Computed values

* polar orthorhombic (Pca21) HfO2 with Sr on 6.25% of the cation sites and compensating vacancies on 3.12% of the O sites, (111) film at 0% biaxial strain, one quasi-random Hf30Sr2O62 cell, lowest unconstrained path found for polarization reversal in 32 formula units: r2SCAN (remark: not checked against measurements) polarization reversal barrier 29.5 meV per formula unit
* Si(111), with one H on each top Si atom, etch step (*Si)3Si• + IF5(g) → (*Si)3SiF + IF4(g) (the dangling bond taking F from IF5), 1.15 nm² cell: HSE06-D3(BJ)//r²SCAN+rVV10 with a ωB97M-V cluster correction (remark: not checked against measurements) reactant adsorption energy (negative if bound) -0.23 eV, ΔE (separated reactants → separated products) -1.82 eV
* trigonal Te (P3$_{1}$21, trigonal), Cl$_{\mathrm{Te}}$ defect: DD-RSH-CAM (remark: a charge may not be stable; this method missed its lab check) q$_{min}$ (lowest stable charge state) -1 e
* amorphous HfO$_{2}$ with a surface fluorine density of 6.7 nm⁻², C atom (bonded to 3 H and Al, and to Hf of the surface) of intact adsorbed AlMe3, θ = 0.84 nm⁻²: PBEsol ΔSCF on r²SCAN+rVV10 geometries (remark: not checked against measurements; one small patch, and a learned potential made the glass; the surface is metastable, as it has a lower form) shift in C 1s binding energy from that of C bonded to 3 H and Al in gaseous trimethylaluminum (TMA) -0.34 eV
* bare β-Si3N4(0001), Si atom (bonded to 2 H and 2 N, and to N of the surface) of intact adsorbed SiH2(NHtBu)2, coverage 0.67 per nm²: HSE06 ΔSCF on r²SCAN+rVV10 geometries (remark: its lab check passed, but had no case like this; the surface is metastable, as it has a lower form; partly dissociated, with a bond stretched by over 18%; at best metastable, as a reacted form is lower) Si 2p3/2 core-level binding energy (CLBE, from the surface's pre-adsorption vacuum level, aligned to one measured peak) 106.75 eV, ΔE$_{B}$(Si 2p3/2) relative to the substrate line -0.07 eV
* Ge(110) with adsorbed H covering the rest of the surface, band of the Ge-H stretch of GeH bonded to three Ge (3 modes per cell) at the reacting site after the step BH3(g) → BH2* + H* (at two bonded surface atoms (bare Ge and bare Ge)), supercell cross-section 1.4 nm²: r²SCAN+rVV10 (remark: the product may have lower forms) intensity-weighted mean harmonic frequency 2061 cm^-1, band position with Morse anharmonic correction 1980 cm^-1, harmonic wavenumber ν̃ of the deuterated analogue (D instead of H) 1467 cm^-1
* reaction of H$_{3}$PO$_{4}$ with Ge(OH)$_{3}$–OGe(OH)$_{3}$ (model compound for GeO$_{2}$) that cleaves the Ge–O linkage in aqueous solution, 1 explicit waters beyond the reactants, c(etchant) = 1 mol/L, associative: ωB97M-V/C-PCM//B3LYP-D4 (remark: this method missed its lab check; in ωB97M-V/SMD it lies below a neighboring minimum, so is no barrier from that side) relative free energy of the second transition structure (H transfer) at 25 °C, with the sum of the isolated reactants set to zero 7.6 kJ/mol, Gibbs free energy of the fourth transition state (Ge-O bond cleavage) relative to the separated reactants at 25 °C 18.2 kJ/mol
* a-SiO$_{2}$ surface with an areal OH density of 4.1 × 10¹⁴ cm⁻², reaction O-H* + O-InCl2* → (O)2InCl* + HCl (later ligand exchange; following O-H* + InCl3 → O-InCl2* + HCl; the grafted In is bonded to one O and one OH of the surface), slab area 1.45 nm² per cell: HSE06-D3(BJ)//r²SCAN+rVV10 (remark: not checked against measurements; may be largely strain; one patch of a glass that a learned potential made) energy of reaction including desorption of the gaseous product 1.70 eV, ΔE$_{r}$ to the adsorbed state, before desorption 1.44 eV, energy cost of releasing the product molecule from the surface into the gas phase 0.26 eV
* interstitial Si near the interface of HfO2/SiO2 on Si(001), 2.6 Å into the amorphous SiO2 from interface 1, the upper (001) face of Si against SiO2, bonded to 2 O at charge +2, bonded to 1 O + 2 Si at charge -2: TASK (remark: one site in one model; includes a wider rearrangement of the stack; the defect moves or rebonds away from this site; not converged with the cell's size; the same calculation in HSE06 missed its lab check) effective correlation energy U for defect charge q = -1 -0.90 eV
* non-crystalline In–Ga–Zn oxide with [In]:[Ga]:[Zn] = 2:1:3, Ga atom (bonded to 5 O at 1.88 to 2.11 Å), defect-free quenched configuration #3: r2SCAN (remark: such values missed their lab check; a learned potential made the glass) nuclear quadrupole coupling constant C_Q of ⁷¹Ga -5.7 MHz, asymmetry η$_{Q}$ of the quadrupole coupling tensor 0.89
* single Si atom on suspended graphene containing a 21.8° pentagon-heptagon tilt grain boundary: RPBE-D3(0) on r²SCAN+rVV10 geometries (remark: r2SCAN+rVV10 missed the one such barrier measured; bonds of the sheet break open; partly strain, at r2SCAN+rVV10's lattice constant) E(TS) − E(sheet) − E(free atom) for passage through the sheet 1.98 eV, TS energy for passing through the layer relative to the pristine-layer adatom 2.41 eV
* the aqueous cleavage of the Si-O bond of Si(CH3)(OH)2-OSiH3 (a cluster model of a low-k organosilicate) by H2O2 (keeping its O-O bond), 3 further explicit waters, etchant at 1 mol/L, associative path: LC-ωPBE-D3(BJ)/SMD//B3LYP-D4 (remark: this method missed its lab check) G(reactant complex) − G(separated reactants) at 25 °C 22.2 kJ/mol, Gibbs free energy of the first intermediate (adduct) relative to the separated reactants at 25 °C 104.0 kJ/mol, second-intermediate free energy referenced to the free reactants (adduct, 25 °C) 85.8 kJ/mol, Gibbs energy ΔG of the Si–O bond-breaking transition state TS3 at 25 °C referenced to infinitely separated reactants 89.0 kJ/mol, free energy of the product complex with respect to the isolated reactants at 25 °C 47.1 kJ/mol